{"formula": "ScGa2N3", "sg": "Cmc21", "case": "(010) surface, 8.6 Å film", "xc": "HSE06", "E_surf [J/m²]": 1.65}
{"formula": "K2Ni3Se4 (010)", "sg": "Fddd, orthorhombic", "case": "10.4-Å-thick slab", "xc": "HISS", "remark": "doubtful: it includes the strain energy of another functional's geometry", "E_surf [J/m²]": 1.09}
{"formula": "BeHgS2", "sg": "I-42d", "case": "(110) surface, 3.8 Å film", "xc": "HSE06", "E_surf [J/m²]": 0.28}
{"formula": "Ta8Pt (100)", "sg": "I4/mmm, tetragonal", "case": "9.6-Å-thick slab", "xc": "PBEsol", "E_surf [J/m²]": 3.39}
{"formula": "Ru3Ir2NiAl2 (110)", "sg": "P4/mmm, tetragonal", "case": "7.7-Å-thick slab", "xc": "PBEsol", "E_surf [J/m²]": 2.81}
{"formula": "BaPdGa (001)", "sg": "P2_13, cubic", "case": "10.2-Å-thick slab", "xc": "SevenNet-0 (machine-learned potential)", "E_surf [J/m²]": 0.47}
{"formula": "KRh2P2 (101)", "sg": "I4/mmm, tetragonal", "case": "11.1-Å-thick slab", "xc": "r2SCAN", "E_surf [J/m²]": 1.03}
{"formula": "Ti3PN (110)", "sg": "Cmcm, orthorhombic", "case": "6.0-Å-thick slab", "xc": "HSE06", "remark": "doubtful: it includes the strain energy of another functional's geometry", "E_surf [J/m²]": 2.40}
{"formula": "BiSF (11-20)", "sg": "P6_3mc, hexagonal", "case": "8.1-Å-thick slab", "xc": "PET-MAD-S 1.6+D3(BJ) (machine-learned potential)", "E_surf [J/m²]": 0.55}
{"formula": "Ni2Se3 (10-11)", "sg": "R-3c, rhombohedral", "case": "5.0-Å-thick slab", "xc": "PET-OMat-S (machine-learned potential)", "E_surf [J/m²]": 0.41}
{"formula": "MgCdS2 (100)", "sg": "P-4m2, tetragonal", "case": "18.3-Å-thick slab", "xc": "r2SCAN+D4", "E_surf [J/m²]": 0.66}
{"formula": "Rh4PtGa5", "sg": "P4/mmm", "case": "(110) surface, 8.3 Å film", "xc": "HSE06", "remark": "doubtful: it includes the strain energy of another functional's geometry", "E_surf [J/m²]": 1.43}
{"formula": "CsTeSe3 (001)", "sg": "P2_1/c, monoclinic", "case": "19.6-Å-thick slab", "xc": "r2SCAN", "E_surf [J/m²]": 0.17}
{"formula": "YAgCuIn (110)", "sg": "F-43m, cubic", "case": "4.8-Å-thick slab", "xc": "r2SCAN", "E_surf [J/m²]": 1.11}
{"formula": "Li3As (0001)", "sg": "P6_3/mmc, hexagonal", "case": "15.6-Å-thick slab", "xc": "rev-vdW-DF2", "remark": "doubtful: it includes the strain energy of another functional's geometry", "E_surf [J/m²]": 0.55}
{"formula": "Al2GeO5", "sg": "Cmcm", "case": "(001) surface, 9.4 Å film", "xc": "r2SCAN", "E_surf [J/m²]": 1.53}